Computed values

transition-state theory on r2SCAN+rVV10 run on amorphous phase of SiO2, one He atom (remark: a learned potential made the glass; uncertain by an order of magnitude or more) finished: log10 permeability in mol/(m s Pa) at 200 °C (dilute-gas limit, median of 5 cells) = -15.3, log10 permeability in mol/(m s Pa) at 400 °C (dilute-gas limit, median of 5 cells) = -14.6, log10 permeability in mol/(m s Pa) at 900 °C (dilute-gas limit, median of 5 cells) = -13.9
transition-state theory on r2SCAN on r2SCAN+rVV10 geometries run on hydrogenated amorphous carbon (a-C:H) with 36% H (modelled as C96H54), one CO molecule (remark: not checked against measurements; the glass is a bond-switching model; for the intact gas, which may also react with the glass; uncertain by an order of magnitude or more; a real film may be far more permeable; in some cells a lower path may be missing) finished: log10 permeability in mol/(m s Pa) at 25 °C (dilute-gas limit, median of 5 cells) = -49.3, log10 permeability in mol/(m s Pa) at 200 °C (dilute-gas limit, median of 5 cells) = -36.8, log10 permeability in mol/(m s Pa) at 400 °C (dilute-gas limit, median of 5 cells) = -30.4